SrBa2BN3(101) surface [No. 123], terminated by half a layer of Sr over Ba by DFT (r2SCAN) (remark: The ionisation energy lies outside the usual range, so it may be wrong) => half the trace of the surface stress tensor (tensile positive) -0.4 N/m
TaCuS3 [No. 11] by r2SCAN+rVV10 => ionisation energy I of the free-standing layer 6.01 eV, electron affinity EEA of the free-standing monolayer 5.64 eV, overall nucleus-to-nucleus thickness of the 2D sheet 7.36 angstrom, basal spacing of the crystal 9.75 angstrom, d_min (interlayer, atom to atom) 3.54 angstrom
Nb4WMo3 [P4/mmm], (100) surface, ending in half a plane of Nb over WMo3 by DFT (r2SCAN) => average surface energy 3.36 J/m^2, azimuthally averaged mean surface stress (tensile > 0) 2.1 N/m
La3Pd4Ge4 [Immm], neutral La vacancy, site 4j at 0.5 0 0.35, La-rich by DFT (r2SCAN) => formation energy E_f 4.27 eV
Zr3Si0.75As0.25 [P42/n], random alloy by DFT (r2SCAN) => mean atomic volume 20.7 A^3/atom
Cs2PtC2 [P-3m1], C vacancy, in the growth that favours it most by r2SCAN with HSE06 band edges => defect formation energy at the valence band maximum (q = +2) 1.74 eV, defect formation energy at the valence band maximum (q = +1) 1.92 eV, defect formation energy at the valence band maximum (q = 0) 2.73 eV, defect formation energy at the valence band maximum (q = -1) 4.58 eV, defect formation energy at the valence band maximum (q = -2) 6.86 eV
Co5YSi3 [No. 176] by DFT (r2SCAN) => μ_0M_s 0.15 T, P(EF) 4 %
B3 AlAs, C_{As}, at the chemical potential limit most favorable to the defect by r2SCAN with HSE06 band edges => defect formation enthalpy with the Fermi energy at midgap 1.14 eV